compound	space group	system	functional	remark	result
monoclinic ZrTiN2	P2/m	-	DFT (PBEsol)	-	density of electronic states g(E) within roughly 0.4 eV on either side of the Fermi level 0.374 states/eV per atom
hexagonal La5Pb3Br	P6_3/mcm	on the lattice of La5Pb3Cl	DFT-LDA	-	density of electronic states g(E) within roughly 0.4 eV on either side of the Fermi level 0.811 states/eV per atom
orthorhombic Al3B3N5P	Amm2	-	DFT-LDA	-	density of electronic states g(E) within roughly 0.4 eV on either side of the Fermi level 0.115 states/eV per atom
monoclinic Ta3Nb4N7	C2/m	at 1.5 GPa	DFT (PBE)	-	density of electronic states g(E) within roughly 0.4 eV on either side of the Fermi level 0.386 states/eV per atom
trigonal Mo3Si5C8	P3m1	+2% biaxial strain in the (10-10) plane	optB86b-vdW	-	density of electronic states g(E) within roughly 0.4 eV on either side of the Fermi level 0.407 states/eV per atom
Mg4Ir10CoNiB4	P4/m	-	DFT (PBEsol)	-	density of electronic states g(E) within roughly 0.4 eV on either side of the Fermi level 0.606 states/eV per atom; spin polarization around the Fermi energy -13.49 %; maximum atom-resolved spin moment 1.783 Bohr magnetons
spinel Co3S4	-	+0.5% biaxial strain in the (001) plane	DFT (PBE)	-	density of electronic states g(E) within roughly 0.4 eV on either side of the Fermi level 0.676 states/eV per atom; E_strained − E_unstrained 0.353 meV/atom; mean in-plane stress σ_∥ (positive = tensile) 0.974 GPa
HfZrTa3NbC6	Cm	-	r2SCAN+rVV10	-	density of electronic states g(E) within roughly 0.4 eV on either side of the Fermi level 0.286 states/eV per atom
Hg-1223 (HgBa2Ca2Cu3O8)	-	-	r2SCAN meta-GGA	doubtful	density of electronic states g(E) within roughly 0.4 eV on either side of the Fermi level 0.145 states/eV per atom
Ga2PSb	R3m	-	DFT-LDA	-	density of electronic states g(E) within roughly 0.4 eV on either side of the Fermi level 0.077 states/eV per atom
orthorhombic Hf2ZrNbO8	Pmm2	-	DFT (PBEsol)	doubtful	density of electronic states g(E) within roughly 0.4 eV on either side of the Fermi level 0.254 states/eV per atom
orthorhombic LiNb2O5	Cmcm	on the lattice of LiV2O5	AM05	-	density of electronic states g(E) within roughly 0.4 eV on either side of the Fermi level 0.243 states/eV per atom
monoclinic AuAg2Cu2In7	P2	at 2 GPa	DFT-LDA	-	density of electronic states g(E) within roughly 0.4 eV on either side of the Fermi level 0.356 states/eV per atom
orthorhombic PtNiSi2	Pmc2_1	-	DFT (PBE)	-	density of electronic states g(E) within roughly 0.4 eV on either side of the Fermi level 0.264 states/eV per atom
orthorhombic TiRuSi	Pnma	-	WC	-	density of electronic states g(E) within roughly 0.4 eV on either side of the Fermi level 0.596 states/eV per atom
trigonal Sc2TaNbN4	P3m1	P3m1 order with 20% unlike pairs	DFT (PBE)	-	density of electronic states g(E) within roughly 0.4 eV on either side of the Fermi level 0.199 states/eV per atom; total energy with respect to the P-6m2 configuration with 40% unlike-atom pairs 166.7 meV/atom